formula & functional & energy relative to the starting structure [eV] \\
\hline
Si: the Si(001) surface with 1 P and 1 H added, and 3 Si removed, structure 78a1ce & PBEsol & -2.22 \\
HfO2: polar orthorhombic HfO2 with 1 La, 1 O, 1 Y and 2 H added, and 2 Hf removed, in charge state −2, structure a08b30 & PBEsol & -1.84 \\
SiO2: α-quartz with 1 B added, and 1 O and 1 Si removed, in charge state −1, structure 019293 & PBEsol & -4.18 \\
Ru: the Ru(0001) surface with 2 C and 2 O added, structure ad321a & PBEsol & -0.77 \\
BN: monolayer hexagonal BN with 2 C and 2 O added, structure f21abe & PBEsol & 1.23 \\
Al2O3: α-Al2O3 with 2 N added and 1 O removed, in charge state −2, structure 2a497b & PBEsol & -2.05 \\
ZrO2: monoclinic ZrO2 with 2 O, 1 Si and 1 H added, and 1 Zr removed, in charge state −1, structure 38af7c & PBEsol & -0.03 \\
In2O3: In2O3 with 1 F and 2 H added, structure eabee0 & PBEsol & -0.38 \\
TiN: the TiN(001) surface with 1 Al and 2 H added, structure 1c4712 & PBEsol & -1.07 \\
Ge: germanium with 2 O added and 1 Ge removed, in charge state −2, structure f4db82 & PBEsol & 0.12 \\
GaN: GaN with 1 O added, and 1 Ga and 1 N removed, in charge state −1, structure 303b6c & DFT-r2SCAN & -1.21 \\
GaAs: GaAs with 3 As removed, in charge state −1, structure 77fd20 & DFT-r2SCAN & -0.43 \\
CdTe: CdTe with 1 As and 3 Se added, and 3 Te removed, in charge state +1, structure 92964d & PBEsol & 0.06 \\